Computed values

compound	system	theory	remark	result
AlH(CH3)I* dissociation into AlHI* and CH3* on the Al-terminated θ-CuAl2(001) surface	-	RPBE//rev-vdW-DF2	this method puts whole depositions too far uphill	ΔE_r (each adsorbed species calculated separately) 0.29 eV
bare TiN(100) surface	reaction MoCl5 → MoCl4* + Cl* at a full inhibitor layer of bis(dimethylamino)dimethylsilane (bound by SiMe2(NMe2)2 → SiC4H12N* + C2H6N*; 1.1 per nm²), 1.78 nm² supercell	r2SCAN+rVV10	not checked against measurements; other bonds change too	energy change of reaction from isolated reactants to adsorbed products -4.62 eV
the reaction SiCl2I* → SiCl2* + I* on Ni-terminated δ-Ni2Si(100) (axes b < a < c)	-	RPBE//rev-vdW-DF2	not checked against measurements; a bond is so stretched that an adsorbate may be little more than its pieces	ΔE_r (each adsorbed species calculated separately) -0.36 eV
β-Si3N4(0001) with 6.0 Si-H and 6.0 NH per nm²	reaction Si-H* + SiMe3(NMe2) → Si-SiMe3* + HNMe2 (SiMe3(NMe2) = (dimethylamino)trimethylsilane), 1.50 nm² cell	r2SCAN+rVV10	not checked against measurements	energy change of reaction from isolated reactants to adsorbed products 0.12 eV; E(separated products) − E(separated reactants) 0.57 eV; energy of desorption of the volatile product 0.45 eV
reaction Al(N(CH3)2)(C2H5)2* → Al(N(CH3)2)(C2H5)* + C2H5* on Al/Sc-terminated Al3Sc(111)	-	RPBE//rev-vdW-DF2	this method puts whole depositions too far uphill	ΔE_r (each adsorbed species calculated separately) -0.23 eV
OH-covered Cu2O(100) (5.6 bridging OH per nm²), a model for native Cu oxide	reaction C6H6N* + H2O → aniline + OH* at a full inhibitor layer of aniline (bound by aniline + OH* → C6H6N* + H2O; 4.2 per nm²), 1.43 nm² supercell	rev-vdW-DF2//r2SCAN+rVV10	r2SCAN+rVV10 missed its lab check on layers' densities and losses	E(separated products) − E(separated reactants) 0.52 eV
the reaction CH3C(O)2CHC(CH3)O* → acac* + O* on Cu(111)	acac: acetylacetonate	RPBE//rev-vdW-DF2	not checked against measurements	ΔE_r (each adsorbed species calculated separately) -0.60 eV
clean Si(001)-2x1, rebonded SB-stepped	reaction GeH2(g) → GeH2* (addition to dangling bonds; the Ge atom bridges the two sites) at the two atoms of the upper terrace's last dimer (bare Si and bare Si), 4.73 nm² surface cell	RPBE//r2SCAN+rVV10	not checked against measurements; other bonds change too; the product isn't quite the equation's; the steps were kept buckled, though a level form with spins is lower in some methods	reaction energy relative to the separated reactants -2.24 eV
pristine Ru(0001)	reaction Ru(tmm)(CO)3 → C7H5O3Ru* + H* (by C-H scission; Ru(tmm)(CO)3 = tricarbonyl(trimethylenemethane)ruthenium) at a full inhibitor layer of ethanol (bound by EtOH → C2H5O* + ½ H2; 5.7 per nm²), less one molecule per cell,, 1.57 nm² supercell	r2SCAN+rVV10	not checked against measurements; no path to this product was searched; the inhibitors move aside, over an unknown barrier	energy change of reaction from isolated reactants to adsorbed products -2.57 eV
hydroxylated MgO(111), with 13.1 bridging OH per nm²	etch step *Mg + *OH + HCl(g) → *Mg-Cl + H2O(g) (HCl turning OH into H2O), 0.91 nm² cell	HSE06-D3(BJ)//r2SCAN+rVV10	not checked against measurements	net energy change from isolated reactants to isolated products -0.55 eV; ΔE (separated reactants → adsorbed products) -1.02 eV; E_des of the gaseous product 0.47 eV
amorphous HfO2 with 6.7×10¹⁴ OH/cm²	reaction O-H* + MoO2Cl2 → O-MoO2Cl* + HCl at a full inhibitor layer of aniline (bound by aniline + OH* → C6H6N* + H2O; 4.2 per nm²), 1.19 nm² supercell	r2SCAN+rVV10	not checked against measurements; one patch of a glass that a learned potential made	E(separated products) − E(separated reactants) 0.06 eV
Langmuir–Hinshelwood step TiBr2* + H* → TiBr* + HBr* on the Al-terminated (110) face of γ-TiAl	-	rev-vdW-DF2	this method puts whole depositions too far uphill	ΔE_r (each adsorbed species calculated separately) 2.44 eV
pristine W(110)	reaction [C2H6N]* + HfCp2Cl2 → Cl* + [C2H6N]Hf(C5H5)2Cl (HfCp2Cl2 = dichlorobis(cyclopentadienyl)hafnium) at a full inhibitor layer of bis(dimethylamino)dimethylsilane (bound by SiMe2(NMe2)2 → SiC4H12N* + C2H6N*; 1.3 per nm²), 1.48 nm² supercell	rev-vdW-DF2//r2SCAN+rVV10	not checked against measurements	energy change of reaction from isolated reactants to adsorbed products -0.01 eV; E(separated products) − E(separated reactants) 0.77 eV
GaAs(111)B-2×2 free of foreign adsorbates	reaction In(CH3)3(g) → In(CH3)2* + CH3* (dissociative adsorption) at two atoms of one trimer (bare As and bare As), 1.66 nm² surface cell	r2SCAN+rVV10	not checked against measurements; other bonds change too	reaction energy relative to the separated reactants -0.01 eV
amorphous Si44O66 cell representing SiOₓ at x = 1.5	reaction Si-O + H2O → Si-OH + H-O of one molecule with one Si-O bond, attack on Si bonded to 3 O and 1 Si, at one 1.65 Å bond chosen for a low-energy TS, the leaving O linking 2 Si at 121°	rev-vdW-DF2 on r2SCAN+rVV10 geometries	the same calculation in r2SCAN+rVV10 missed its lab check on reaction energies; the glass is a bond-switching model	energy change on reaction, starting from the free gas and the gas-free glass (negative when favoured) -0.06 eV
dissociation of adsorbed cyclo[CH(SiI)CHCHCHCH] into adsorbed Cp and SiI on Si-terminated IrSi(011) (lattice parameters b < a < c)	-	r2SCAN+rVV10//rev-vdW-DF2	not checked against measurements; an adsorbate has partly split	ΔE_r (each adsorbed species calculated separately) 0.63 eV